TlSCN (Pbcm): calculated and measured properties

Formation energy: experiment: 6.8 kcal/mol, or 0.0737 eV/atom (formation enthalpy, single crystal, 298 K) | calculated: PET-MAD-S 1.6 (machine-learned potential) -0.063 eV/atom; PBEsol 0.099 eV/atom; r2SCAN -0.007 eV/atom; r2SCAN+rVV10 -0.005 eV/atom
Density: experiment: 4.954 g/cm³ (293 K) | calculated: r2SCAN 5.02 g/cm³; r2SCAN+rVV10 5.24 g/cm³